Simulation summary

compound; symmetry; functional; result
rhombohedral CuNi2Si4; R-3m, rhombohedral; r2SCAN; "unscreened Drude plasma energy 6.22 eV; smallest principal value of unscreened ħω_p 3.66 eV; first (lowest) plasmon energy 19.55 eV; opaque-surface solar absorptance α_sol 42 %; daylight transmission at 10 nm thickness 24 %; spectral width of the hyperbolic regime 0.00 eV"
cubic Co4NiS8; F-43m, cubic; r2SCAN; "orbital-resolved DOS at E_F for Ni 3d (eV⁻¹ per Ni atom) 0.96; orbital-resolved DOS at E_F for Co 3d (eV⁻¹ per Co atom) 0.43; orbital-resolved DOS at E_F for S 3p (eV⁻¹ per S atom) 0.34"
tetragonal Pd2ZrMgSb2; I-42d, tetragonal; r2SCAN; "energy above the convex hull 0.0 meV/atom; cohesive energy 4.28 eV per atom; density 7.46 g/cm^3; DFT+SOC formation energy -0.830 eV per atom"
orthorhombic Sn4Zn4La3; Immm, orthorhombic; r2SCAN; "imaginary part of the dielectric constant due to interband transitions at 0.5 eV 27; imaginary part of the dielectric constant due to interband transitions at 0.75 eV 30; imaginary part of the dielectric constant due to interband transitions at 1 eV 31; imaginary part of the dielectric constant due to interband transitions at 1.25 eV 27; imaginary part of the dielectric constant due to interband transitions at 1.5 eV 24; imaginary part of the dielectric constant due to interband transitions at 2 eV 19"
orthorhombic Sn3Ag2Ba3; Cmcm, orthorhombic; r2SCAN; "average Bader volume of Ba 30.5 Å³; average Bader volume of Ag 29.7 Å³; average Bader volume of Sn 40.5 Å³"
CoSi4; P3121; r2SCAN; "imaginary part of the dielectric constant due to interband transitions at 3 eV 31; imaginary part of the dielectric constant due to interband transitions at 5 eV 16"
orthorhombic In5ZnLa6; Cmmm, orthorhombic; r2SCAN; "imaginary part of the dielectric constant due to interband transitions at 0.5 eV 15; imaginary part of the dielectric constant due to interband transitions at 0.75 eV 28; imaginary part of the dielectric constant due to interband transitions at 1 eV 46; imaginary part of the dielectric constant due to interband transitions at 1.25 eV 42; imaginary part of the dielectric constant due to interband transitions at 1.5 eV 33; imaginary part of the dielectric constant due to interband transitions at 2 eV 22"
monoclinic Ir2Mg3Sr4; C2/m, monoclinic; r2SCAN; "L* value 74; a* (CIELAB colour) 3; b* coordinate in CIELAB colour space 5; metric chroma C*_ab 6"
trigonal IrScCaO6; P-31c, trigonal; HSE06; "max abs(m) in Ir atomic spheres 0.80 μ_B; max abs(m) in O atomic spheres 0.12 μ_B"
La2NiIr3Sn4; P-4m2; r2SCAN; "relative change in magnetic moment per unit volumetric strain, (dM/M)/(dV/V) 3.07; bulk modulus B 124 GPa"
Rh3Ir2; P21/m; r2SCAN; "average partial charge on rhodium by Bader partitioning 0.06 e; average partial charge on iridium by Bader partitioning -0.09 e"
orthorhombic Ga6Zn6Y; Immm, orthorhombic; r2SCAN; "450 nm reflectance 77 %; 550 nm reflectance 76 %; 633 nm reflectance 77 %; 650 nm reflectance 77 %"